Calculated properties

When tetragonal Ir₅Mo₄Mg (101) (space group P4/mmm, #123) (11.0 Å thick film) is calculated with HISS, the theoretical band gap is 0.00 eV.